With HSE06, we obtain for Nb4Pt3Rh (Pmmm, No. 47) a DOS near EF (about ±0.2 eV) of 0.501 states/eV per atom.